| Formula | Functional | Remark | Adsorption energy at the base of the step, with respect to an isolated atom (negative means binding) [eV] |
|---|---|---|---|
| single Fe adatom at a square-microfacet (A-type) step on the Rh(111) surface | RPBE | the same calculation in r2SCAN+rVV10 missed its lab check on metal adatoms | -4.439 |
| single Hf atom adsorbed at a close-packed step of V(110) | RPBE | the same calculation in r2SCAN+rVV10 missed its lab check on metal adatoms; the program warned about an electronic state | -6.050 |
| a single Cu adatom at a B step (with a triangular microfacet) of Ni(111) | r2SCAN+rVV10 | this method missed its lab check on metal adatoms | -3.935 |
| single Fe adatom at a square-microfacet (A-type) step on the Cu(111) surface | RPBE | the same calculation in r2SCAN+rVV10 missed its lab check on metal adatoms | -2.940 |
| one W adatom at the triangular-microfaceted B step of the Ag(111) surface | RPBE | the same calculation in r2SCAN+rVV10 missed its lab check on metal adatoms; the adatom is metastable, as it's lower once it enters or rearranges the surface | -2.633 |
| a single Co adatom at an A step (with a square microfacet) of Au(111) | r2SCAN+rVV10 | this method missed its lab check on metal adatoms | -3.957 |
| one Ti adatom at the triangular-microfaceted B step of the Al(111) surface | PBEsol | the same calculation in r2SCAN+rVV10 missed its lab check on metal adatoms; the adatom is metastable, as it's lower once it enters or rearranges the surface; functionals disagree on its spin | -4.828 |